First-principles data

Compound & Space group & Case & Functional & Remark & Result \\
\hline
Ba$_{2}$CuO$_{3}$ & #71 & palladium incorporated on the copper sublattice, 1 in every 5 substituted & PET-OMAD-S (machine-learned potential) & - & substitution energy -0.04 eV \\
ordered Hg$_{0.5}$Zn$_{0.5}$Te (010) surface & #33 & thickness t = 8.9 Å & r²SCAN+rVV10 & - & surface energy 0.30 J/m2 \\
MgRh$_{4}$Ge$_{6}$ & #121 & - & DFT-HSE06 & doubtful: it includes the strain energy of another functional's geometry & energy of formation -0.61 eV/atom \\
Fe$_{2}$PtPdSi$_{2}$ & #99 & osmium incorporated on the iron sublattice, 1 in every 8 substituted & DFT-HSE06 & doubtful: the cells may differ in a second way, such as a distortion that only some of them made, so their differences needn't come from the stated change & density of states within about 0.4 eV of the Fermi level 0.230 states/eV per atom; spin polarisation near the Fermi level -18.52 %; net spin moment of the cell 18.22 μB; largest spin moment on one atom 3.003 μB \\
ScMoNi$_{6}$ & #25 & manganese incorporated on the molybdenum sublattice, 1 in every 4 substituted & DFT-PBEsol & - & density of states within about 0.4 eV of the Fermi level 0.907 states/eV per atom; spin polarisation near the Fermi level 1.12 %; net spin moment of the cell 3.969 μB; largest spin moment on one atom 3.007 μB \\
BaNiGe (010) surface & #62 & thickness t = 4.2 Å & DFT-HSE06 & - & electron affinity 2.10 eV \\
KNa4I5 & Immm & Sr substituting for K, 1 in 5 & DFT-PBEsol & doubtful & substitution energy 0.93 eV \\
Fe3Al5 & P4/mmm & - & MEAM (force field) & - & lowest optical phonon at the zone centre (negative if imaginary) 83.23 cm⁻¹ \\
Cd$_{2}$Zn$_{2}$Se$_{3}$Te & #6 & neutral tellurium antisite on the cadmium site (site 3 of 4), 32-atom simulation cell & DFT-HSE06 & doubtful & net spin moment of the cell 0.500 μB; largest spin moment on one atom 0.164 μB \\
Na4Lu4Se5S3 & Cm & - & WC & doubtful: it includes the strain energy of another functional's geometry & energy of mixing from NaLuSe2 and NaLuS2 in the R-3m structure 9.143 meV/atom \\
V$_{8}$Ru (110) surface & #139 & thickness t = 18.8 Å & DFT-r2SCAN & - & work function 4.88 eV \\
FePd$_{9}$Ag$_{2}$ & #123 & indium incorporated on the silver sublattice, 1 in every 4 substituted & DFT-r2SCAN & - & substitution energy -1.69 eV \\
LaTi$_{2}$Ga$_{4}$ & - & (100)-oriented film, about 14 Å thick, orientation given in the ordered crystal's axes, with zinc in place of the outermost gallium & HISS & - & work function 4.41 eV \\
Cd$_{2}$Zn$_{2}$S$_{3}$Te & #160 & - & DFT-PBEsol & - & volume 23.9 Å³/atom \\
BaCuSi (001) surface & #198 & thickness t = 13.1 Å & DFT-HSE06 & - & computed band gap 0.00 eV \\
TiMnTe4 & P-3m1 & neutral Mn vacancy, 24-atom cell & DFT (LDA) & - & density of states within about 0.4 eV of the Fermi level 0.658 states/eV per atom; spin polarisation near the Fermi level 0.51 %; net spin moment of the cell 6.842 μB; largest spin moment on one atom 2.733 μB \\
β-moly disilicide & #180 & lead incorporated on the silicon sublattice, 1 in every 18 substituted & DFT (LDA) & doubtful: it includes the strain energy of another functional's geometry & substitution energy 3.53 eV \\
RuNi4Al5 & C2/m & (100) surface, 5.9 Å film & r²SCAN+rVV10 & - & work function 4.41 eV \\
In$_{3}$AlAsSb$_{3}$ & #38 & sulfur incorporated on the arsenic sublattice, 1 in every 4 substituted & DFT-r2SCAN & - & lattice constant a 4.501 Å; lattice constant b 9.002 Å; lattice constant c 12.68 Å; mean distance from the doped site to its 4 nearest neighbours 2.683 Å; change in volume per atom 0.435 % \\
Y2Ni6B & Fm-3m & (111) surface, 4.5 Å film & DFT-HSE06 & doubtful: it includes the strain energy of another functional's geometry & surface energy 1.40 J/m2 \\
delta-Al$_{3}$Ni$_{2}$ & - & molybdenum incorporated on the nickel sublattice, 1 in every 12 substituted & HSE12 & - & density of states within about 0.4 eV of the Fermi level 0.240 states/eV per atom \\
MgTiPt$_{6}$ & #123 & neutral platinum antisite on the magnesium site, 32-atom cell, μ$_{i}$ = μ$_{i}$(pure element) & SevenNet-l3i5 (machine-learned potential) & - & defect formation energy 2.50 eV \\
Ge$_{5}$Si (110) surface & #12 & 7.6-Å-thick slab passivated with hydrogen & DFT-HSE06 & - & computed smallest direct gap 2.508 eV; surface energy relative to the bulk and H2 molecules 0.335 J/m² \\
Zn$_{8}$S$_{4}$Se$_{3}$Te & #25 & neutral zinc vacancy (site 4 of 5), 32-atom cell, μ$_{i}$ = μ$_{i}$(pure element) & DFT-HSE06 & doubtful: it includes the strain energy of another functional's geometry & defect formation energy 4.33 eV \\
Hf$_{4}$AlP & #97 & niobium incorporated on the hafnium sublattice, 1 in every 16 substituted & PET-MAD-S 1.6 (machine-learned potential) & - & substitution energy 0.27 eV \\
CuSnSb$_{2}$ (110) surface & #122 & thickness t = 6.5 Å & DFT-HSE06 & - & computed band gap 0.00 eV \\
spinel nickel orthogermanate & - & tin incorporated on the nickel sublattice, x_Sn = 25% & DD-r²SCANH & doubtful: the moment doesn't fit the electron count, so bands are partly filled on this k-mesh & computed widest gap near the Fermi level 1.159 eV; computed gap between filled and empty levels 0.000 eV; net spin moment of the cell 5.184 μB; largest spin moment on one atom 1.622 μB \\
CoPt & - & (10-10) film, about 9 Å thick, with Al for the outermost Pt & DFT-PBEsol & - & net moment 0.93 μB/atom \\
Zr6PdIn & Pm-3 & Zn substituting for In, 1 in 4 & DFT-r2SCAN & - & substitution energy 0.65 eV \\
Au5Zn2Al2 & C2/m & (010) surface, 6.5 Å film & DFT-HSE06 & - & work function 4.63 eV \\
Hf$_{2}$RhZn (110) surface & #123 & thickness t = 4.6 Å & r²SCAN+rVV10+SOC & doubtful: it includes the strain energy of another functional's geometry & surface energy 2.05 J/m2 \\
NbIrCu$_{4}$ & #216 & neutral iridium vacancy, 24-atom cell, μ$_{i}$ = μ$_{i}$(pure element) & MACE-MPA-0 (machine-learned potential) & - & defect formation energy 2.97 eV \\